First-principles data

Mg4TeSe3 in Pm-3m, -1% biaxial strain in the (111) plane; HISS (remark: without LO-TO splitting); top optical phonon 280 cm-1
Ta2Se3 in P21/m, (010) biaxial strain, ε = -2%; DFT (PBEsol) (remark: without LO-TO splitting); top optical phonon 289 cm-1
Mg4SnGeO8 in P3m1; r2SCAN meta-GGA (remark: without LO-TO splitting); top optical phonon 781 cm-1
Mg2Rh in I4/mcm; SevenNet-l3i5 (machine-learned potential) (remark: without LO-TO splitting); top optical phonon 269 cm-1
Zr2Co2Au in Immm; EAM (force field) (remark: doubtful: it relaxed to a cell whose proportions differ from the given one's by over 8%; without LO-TO splitting); top optical phonon 283 cm-1
HgZnO2 in C222; r2SCAN meta-GGA (remark: without LO-TO splitting); top optical phonon 522 cm-1
InBiTa2O8 in P-1, (001) biaxial strain, ε = -0.8%; HSE06 hybrid DFT (remark: without LO-TO splitting); top optical phonon 885 cm-1
RuBiSe in P21/c; DFT (PBEsol) (remark: without LO-TO splitting); top optical phonon 280 cm-1